Computed values

## In<sub>2</sub>MgS<sub>2</sub>Se<sub>2</sub> (space group #5)
DD-r2SCANH results
computed smallest valence-to-conduction band gap at the same k-point: 2.742 eV

## KRuO3 (space group Pm-3m)
DFT-PBEsol results
atomic volume: 11.5 Å^3/atom

## RbRhS<sub>2</sub> (space group #166)
PET-OMat-S (machine-learned potential) results
atomic volume: 21.4 Å^3/atom

## Co<sub>2</sub>CuVZr<sub>2</sub> (space group #11)
DFT-PBEsol results
E<sub>f</sub>: -0.25 eV atom⁻¹

## CuMnSi<sub>4</sub>V<sub>10</sub> (space group #121), at 20 GPa
DFT (r2SCAN) results
volume change: -7.791 %

## Al<sub>3</sub>Ir<sub>2</sub>RuSc<sub>3</sub> (space group #189), -2.4% uniaxial strain along [0001]
vdW-DF3-opt1 results
N(E) within ~0.2 eV of E<sub>F</sub>: 0.774 states/eV per atom
energy difference ΔE with respect to the unstrained lattice: 3.360 meV/atom
axial stress under uniaxial loading (tensile positive): -2.836 GPa

## MoO<sub>4</sub>Zn<sub>2</sub> (space group #15), +2.4% uniaxial strain along [010], other dimensions held
DFT (r2SCAN) results
remark: doubtful
effective mass of electrons: 0.60 m_e

## Cd<sub>4</sub>MgS<sub>4</sub>Te (space group #160), -1.2% uniaxial strain along [0001]
HISS results
atomic volume: 26.2 Å^3/atom

## Ti3NiTe6 (space group R-3)
r2SCAN+rVV10 results
computed electronic band gap: 0.00 eV

## Co2Ni3 (space group C2/m)
DFT (r2SCAN) results
N(E) within ~0.2 eV of E<sub>F</sub>: 0.964 states/eV per atom
spin polarization P close to the Fermi level: -72.50 %
highest spin moment of any atom: 1.925 μ_B

## C<sub>2</sub>SSbZr<sub>4</sub> (space group #187)
HISS results
atomic volume: 16.4 Å^3/atom

## Al<sub>6</sub>Ba<sub>4</sub>O<sub>12</sub>S (space group #217)
MACE-MPA-0 (machine-learned potential) results
Hill shear modulus: 34.11 GPa
aggregate Young's modulus Y (VRH): 87.85 GPa
stiffness matrix element C11: 102.8 GPa
stiffness matrix element C12: 52.07 GPa
stiffness matrix element C44: 41.56 GPa
Poisson's ratio from the Hill-averaged bulk and shear moduli: 0.288

## CGeSi<sub>4</sub>Sn<sub>2</sub> (space group #1), Cm order with 67% unlike pairs
DFT (r2SCAN) results
N(E) within ~0.4 eV of E<sub>F</sub>: 0.167 states/eV per atom
E<sub>rel</sub> (reference: Cm ordering, 100% unlike pairs): -0.945 meV/atom

## C<sub>16</sub>H<sub>24</sub>Br<sub>4</sub>CuN<sub>2</sub> (space group #5), on the lattice of C16H24Cl4CuN2
TPSSh results
net magnetic moment μ: 0.02 Bohr magnetons per atom

## Al<sub>2</sub>Ga<sub>2</sub>Lu (space group #139), -1% biaxial strain in the (001) plane
DFT-PBEsol results
atomic volume: 18.0 Å^3/atom

## F<sub>2</sub>O<sub>2</sub>PtSr<sub>2</sub> (space group #139)
OFR2 results
N(E) within ~0.2 eV of E<sub>F</sub>: 0.415 states/eV per atom

## Ti3InN (space group Pm-3m), +2% biaxial strain in the (001) plane
PET-OMat-S (machine-learned potential) results
energy difference ΔE with respect to the unstrained lattice: 4.814 meV/atom
mean in-plane normal stress in the tension-positive convention: 2.646 GPa

## Ti4Fe (space group I4/m)
SevenNet-0 (machine-learned potential) results
remark: without LO-TO splitting
ω<sub>max</sub>(Γ): 198 cm⁻¹

## Hf<sub>3</sub>NiSb<sub>2</sub>Zr<sub>3</sub> (space group #189)
DFT (r2SCAN) results
computed electronic band gap: 0.00 eV

## SSe<sub>2</sub>TeZn<sub>4</sub> (space group #115)
DFT-PBEsol results
remark: doubtful
direction-averaged optical dielectric constant: 7.669
directionally averaged long-wavelength refractive index: 2.769

## Ca<sub>2</sub>HfO<sub>6</sub>Ti (space group #87), at 6 GPa
G0W0+BSE results
lowest direct exciton binding energy: 0.480 eV
first bright exciton energy E<sub>X</sub>: 4.616 eV
RI at 589 nm (incl. excitons): 2.236

## O<sub>4</sub>PtTi (space group #113)
DFT (r2SCAN) results
remark: doubtful: it includes the strain energy of another functional's geometry
total energy with respect to the P2/m-ordered phase: 3.043 meV/atom

## Li3AsSSe3 (space group Amm2), Cm order with 42% unlike pairs
DFT (r2SCAN) results
crystal density: 3.250 g/cm^3
mean distance to the closest neighbouring atom: 2.341 angstrom
lattice parameter along the a axis: 8.206 angstrom
b-axis length: 7.973 angstrom
c lattice constant: 11.39 angstrom

## MgCd2Zn3S6 (space group P3m1)
hybrid DFT (HSE06) results
effective mass of electrons: 0.20 m_e